Calculations on [Cu(NH3)2(H2O)4]²⁺ = [Cu(NH3)2(OH)(H2O)2]⁺ + H2O + H⁺ (aqueous) with r2SCAN-D4/SMD//B3LYP-D4 with no outer waters and a literature proton hydration energy (remark: the same calculation in ωB97M-V/SMD missed its lab check; the method's mean absolute error on like measurements is 4.0 log units) yield a pKa (25 °C) of 6.5. Calculations on the reaction [Mo(OH)3(H2O)3]⁺(aq) ⇌ [Mo(OH)4(H2O)2](aq) + H⁺(aq) with PBE0-D3(BJ)/SMD//B3LYP-D4 with no outer waters and a literature proton hydration energy (remark: the same calculation in ωB97M-V/SMD missed its lab check; the method's mean absolute error on like measurements is 4.1 log units) yield a pKa (25 °C) of 4.3. Calculations on the reaction [Ni(HO2)(H2O)5]⁺(aq) ⇌ [Ni(HO2)(OH)(H2O)4](aq) + H⁺(aq) (ligand, in any protonation state: peroxide) with r2SCAN-D4/SMD//B3LYP-D4 with no outer waters and a literature proton hydration energy (remark: the same calculation in ωB97M-V/SMD missed its lab check; the method's mean absolute error on like measurements is 4.0 log units) yield a pKa (25 °C) of 11.2. With ωB97M-V/SMD//B3LYP-D4 with no outer waters and a literature proton hydration energy, we obtain for the aqueous equilibrium [SbF(OH)5]⁻ ⇌ [SbOF(OH)4]²⁻ + H⁺ (remark: this method missed its lab check; the method's mean absolute error on like measurements is 4.1 log units) a pKa (25 °C) of 19.8 and a standard molar Gibbs energy of reaction at 25 °C of 113.1 kJ mol⁻¹.